{"formula": "wurtzite GaN", "case": "Fe-Sn pair (FeGa–SnGa), charge +1, spin 5/2, about Cs symmetry, nucleus: Ga with 4 N at 1.92 to 1.97 Å, 3.23 Å from the atom with the most spin, mean of 2 alike", "xc": "HSE06", "remark": "the isotropic part lacks core polarization", "⁶⁹Ga isotropic hyperfine coupling [MHz]": 6.98, "dipolar hyperfine coupling T(⁶⁹Ga) (A∥ = A_iso + 2T) [MHz]": 1.07}